Calculated properties

formula	symmetry	system	observed	theory	result
yttrium borate (YBO3)	No. 62	(301) surface plane	-	r2SCAN meta-GGA	surface energy 0.99 J/m²
InGa2As3	No. 9	Cd-on-In substitution	-	the study of a defect (r2SCAN+rVV10, against HSE06's band edges)	defect's formation energy in mid-gap, under the growth that favours it 0.22 eV; defect's formation energy in mid-gap on its cheapest site, under the growth that favours it 0.22 eV
Ba2ZrS4	I4/mmm	neutral S vacancy	-	r2SCAN+rVV10	change of the net moment by a vacancy 0.00 μB
PdZn15Sn16Sb16P16	No. 1	-	-	r2SCAN+rVV10	largest atomic moment 0.26 μB; magnetisation 0.00 T; lead of parallel spins over the best other order -25 meV per magnetic atom
Ta3SI3Br4	No. 156	-	-	r2SCAN meta-GGA	electronic permittivity by r2SCAN 6.91
hexagonal nickel(II) selenide	No. 194	-	NiSe (phase not stated): formation enthalpy -14.7 kcal/mol (precipitated)	r2SCAN+rVV10	formation energy -0.36 eV per atom
davemaoite (calcium metasilicate)	No. 221	neutral O vacancy defect, O-rich conditions	-	r2SCAN meta-GGA	formation energy 6.56 eV
Y4InN3	No. 194	-	-	r2SCAN meta-GGA	formation energy -1.60 eV per atom